CdBe3S3Se [Pmm2], uniaxial strain ∥ [100]: +1.5% by LDA (remark: without LO-TO splitting) → highest-frequency Γ mode without LO–TO splitting 614 cm-1
Ba2SnPbO6 [C2/m], ε = +2% along [100], all other strain components zero by TPSS → calculated band-gap energy 0.43 eV
Ti4NiAl [I422] by PBEsol (remark: without LO-TO splitting) → highest-frequency Γ mode without LO–TO splitting 432 cm-1
BaPdZn2 [R-3m] by HSE06 → formation enthalpy -0.49 eV/atom